Calculated properties

formula & symmetry & case & theory & remark & result \\
\hline
Ta diffusion along the Σ3 (111)[1-10] symmetric tilt grain boundary in fcc Rh & - & - & RPBE & the same calculation in r2SCAN missed its lab check & migration barrier of the pair of substitutional Ta and a vacancy on Rh sites (along [1-10]) 1.75 eV; migration barrier of the pair of substitutional Ta and a vacancy on Rh sites (along [11-2]) 1.75 eV \\
bare monoclinic HfO2(001) & - & C atom (bonded to H, O and 2 C) of intact adsorbed iPrOH, coverage 0.95 per nm² & PBEsol ΔSCF on r2SCAN+rVV10 geometries & not checked against measurements; the surface is metastable, as it has a lower form; at best metastable, as a reacted form is lower; a bond of the surface opens & core-level C 1s binding-energy shift (relative to C bonded to H, O and 2 C in gaseous iPrOH) 0.35 eV \\
isolated Cu adatom on Al(111) whose top layer contains W at a fraction of 1/4 & - & - & r2SCAN+rVV10 & this method missed its lab check on metal adatoms; the added element's arrangement is assumed; one such structure, met by chance & adsorption energy from the free atom, once it has entered or rearranged the surface -3.570 eV \\
amorphous InGaZnO_x (In/Ga/Zn molar ratio 10/1/1) & - & H atom (of a hydroxyl; nearest O at 0.992 and 1.71 Å; its O has Ga at 1.94 Å (which has 5 O), In at 2.31 Å (4 O), In at 2.52 Å (6 O)) at interstitial H (charge -1; as a hydroxyl; nearest metals Ga at 2.5 Å, In at 2.7 Å, In at 2.9 Å, In at 2.9 Å and In at 2.9 Å) & HSE06 on r2SCAN geometries & such values missed their lab check, which had only other elements; a learned potential made the glass; metals trap two of the electrons, and in HSE06 such forms are almost never as stable as charge +1 & quadrupole coupling C_Q of ²H 0.212 MHz; field-gradient asymmetry η 0.06 \\
aqueous species Mn(C$_2$H$_3$O$_2$)(H$_2$O)$_5$²⁺ & - & octahedral, quintet, ligand bound by 1 carboxyl O; ligand, in any protonation state: acetate & B3LYP-D4/C-PCM with no outer waters & - & highest harmonic wavenumber 3820 cm-1 \\
sphalerite-type ZnS(110) with one H$_2$S for each top-layer Zn, one third of them dissociated into SH and H & - & surface S atom (bonded to Zn, and to W of the adsorbate; accepting 2 H bonds from S; 0.2 Å below the adsorbate-free surface's top heavy atom) beside the adsorbed product of the step S-H* + WF6 → S-WF5* + HF, 0.82 nm⁻² coverage & PBEsol ΔSCF on r2SCAN+rVV10 geometries & its lab check passed, but had no case like this; the surface is metastable, as it has a lower form; the product may have lower forms; less sure, as electrons probably drifted into a level that the hole pulls down & core-level S 2p3/2 binding energy (from the vacuum level of the adsorbate-free surface, calibrated to one measured line) 166.68 eV; core-level S 2p3/2 binding-energy shift (relative to the substrate's own line) 0.20 eV \\
YAl$_3$N$_4$ & Cm & Pd dopant on an Y site ($\mathrm{Pd_{Y}}$), alloy with ordered site occupancies & r²SCAN & the spin is unsure & local moment on the Pd atom (charge -1, in its PAW sphere) 0.97 μB; local moment on the Pd atom (charge -2, in its PAW sphere) 0.47 μB \\
alpha-quartz silicon dioxide & - & P–Sn defect pair ($\mathrm{P_{Si}}$–$\mathrm{Sn_{Si}}$), charge 0, C1 symmetry, atom: the defect's P, with 4 O as neighbours & HSE06 at r2SCAN's lattice & - & single-atom (Einstein) wavenumber (stiffest axis, with all other atoms held) 828 cm-1 \\
a-SiOₓ (x = 1.75, Si$_{40}$O$_{70}$ model) & - & reaction Si-Si + HCl → Si-Cl + H-Si of one molecule with one Si-Si bond, final (product) state at a representative Si–Si bond (2.29 Å), attacked Si environment 3 O + 1 Si, leaving Si environment 3 O + 1 Si at 108°, 109° and 111° to the bond & r2SCAN+rVV10 & the glass is a bond-switching model & distance from the attacked Si to the leaving Si 3.96 Å; distance from the attacked Si to the molecule's Cl 2.00 Å; distance from the molecule's Cl to the transferred H 4.63 Å; distance from the leaving Si to the transferred H 1.46 Å \\
amorphous oxide of Ga and Zn in the atomic ratio 2:1 & - & O atom (neighbours Ga at 1.88 Å (which has 4 O), Ga at 1.91 Å (4 O), Zn at 1.93 Å (3 O); 2.98 Å from the defect) at an O vacancy (charge +2; the missing O was bonded to 2 Ga and 1 Zn; nearest metals Zn at 2.6 Å, Zn at 3.0 Å, Ga at 3.1 Å, Ga at 3.2 Å and Ga at 3.6 Å) & HSE06 ΔSCF on r2SCAN geometries & not checked against measurements; a learned potential made the glass; without the cell's charged background, about 0.2 eV higher per unit of positive charge & core-level O 1s binding-energy shift (relative to its element's mean in the defect-free film) 0.92 eV \\
•N≡Ga3 dangling bond with an added F, near the interface of Al$_2$SiO$_5$ on GaN(0001) & - & depth 1.2 Å in the GaN, N-polar (000$\bar{1}$) face against Al$_2$SiO$_5$, interface 2 & r²SCAN & one site in one model; the site was built around H, so may be tight; a lower structure may be missing; the passivant doesn't stay bonded at the defect; the defect moves or rebonds away from this site; its depth differs with its charge; not checked against measurements & passivation reaction energy (negative if exothermic) exchanging atoms with F2 molecules (Fermi level at mid-gap of GaN) -3.19 eV; passivation reaction energy (negative if exothermic) from HF, releasing 1/2 H2 (Fermi level at mid-gap of GaN) -0.37 eV \\
O vacancy in the vicinity of the a-In$_2$O$_3$/a-HfO$_2$ interface & - & d = 1.0 Å from interface 1 into a-HfO$_2$, first shell 3 Hf / 1 In & HISS & one site in one model; shallow levels aren't counted; a lower structure may be missing & stable charge across the gap of amorphous In2O3 2 e \\
CH$_2$CHCH$_2$O/Ni(111) adsorption system & - & - & rev-vdW-DF2 & - & shortest bond from adsorbate C to surface Ni 2.00 Å; shortest bond from adsorbate O to surface Ni 1.93 Å; longest C-H bond length within the adsorbate 1.12 Å; longest C-C bond length within the adsorbate 1.52 Å; C-O bond length within the adsorbate 1.45 Å \\
cubic gallium(III) arsenide & - & Ir dopant on a Ga site ($\mathrm{Ir_{Ga}}$), most stable configuration of each charge state & DD-r2SCAN & the spin is unsure & relaxation volume (charge 0) -2.0 Å³; slope of the formation energy with tensile biaxial strain in the (001) plane (charge 0, minimum over orientations) -59 meV/%; slope of the formation energy with tensile biaxial strain in the (001) plane (charge 0, maximum over orientations) 45 meV/%; slope of the formation energy with tensile strain under uniaxial stress along [110] (charge 0, minimum over orientations) -29 meV/%; slope of the formation energy with tensile strain under uniaxial stress along [110] (charge 0, maximum over orientations) 22 meV/% \\
wurtzite gallium(III) nitride & - & Be–Si defect pair ($\mathrm{Be_{Ga}}$–$\mathrm{Si_{Ga}}$), charge 0, atom: Si with 4 N at 1.75 to 1.81 Å, part of the defect & HSE06 ΔSCF on r2SCAN geometries & such values missed their lab check; the frozen core may make Si's shifts 10 to 20% too large & core-level Si 2p binding-energy shift (relative to Si on Ga's site at charge +1) -0.54 eV \\
O-site vacancy in amorphous quaternary In–Ga–Zn–O, In:Ga:Zn = 5:1:3 & - & 168-atom model no. 2 & HSE06 (relaxed in HSE06) & a learned potential made the glass; not checked against measurements; corrected for the glass's own relaxation & long-range migration barrier from the deepest site (charge +2) 1.55 eV \\